Simulation summary

MgInBr3 in Pnma by a fit to the RPA's screening (on r²SCAN's bands) → inverse range of the screening 1.17 Å⁻¹
LiSc4Se5 in I4/m by r2SCAN → computed band gap 0.00 eV
Zn2GeS4 in I-4 by r2SCAN → binding energy of a hydrogen-like donor 51.0 meV, orbital radius of a hydrogen-like donor 16.1 Å, static permittivity that screens a point charge 8.8
AgAlP2Se6 in C2, (001) surface by the study of adsorption in HSE06+D4 (starting from r²SCAN+rVV10's structures) → adsorption energy of CO by HSE06+D4 -0.12 eV